[r2SCAN] monoclinic hafnium oxide, Ca_{Hf}-v_{O} associate, at the O site with 3 Hf neighbors (average distance 2.08 Å), spin moment 0 μB in the +2 charge state and 1 μB in the +1 charge state, with the +1 charge state in a metastable structure (remark: one charge is never the lowest (negative U); such energies were too low in their lab check): vertical emission energy if radiative (electron capture at charge +2) = 0.59 eV
[HISS] 4H-silicon carbide, As_{Si}-Sc_{Si} associate, Si_h–Si_k site pair, M(q = +1) = 1 μ_B, M(q = 0) = 0 μ_B (remark: such values missed their lab check): vertical emission energy if radiative (electron capture at charge +1) = 2.72 eV, vertical photoionization energy (hole release from charge +1) = 0.96 eV
[DD-r2SCAN] α-Al2O3 in R-3c, Te on O's site, net spin 1 μB at charge +3 and 0 μB at charge +2, in a metastable form at charge +3 (remark: one charge is never the lowest (negative U); such values missed their lab check): vertical emission energy if radiative (electron capture at charge +3) = 5.51 eV, vertical photoionization energy (electron release from charge +2) = 8.39 eV, vertical emission energy if radiative (hole capture at charge +2) = 1.76 eV, vertical photoionization energy (hole release from charge +3) = 4.64 eV
[HISS] baddeleyite (zirconia), Pt_{Zr} defect, total magnetic moment 1 μB for q = -1 and 0 μB for q = -2, metastable configuration at q = -2 (remark: one charge is never the lowest (negative U); such values missed their lab check): vertical emission energy if radiative (electron capture at charge -1) = 0.43 eV, vertical photoionization energy (electron release from charge -2) = 3.03 eV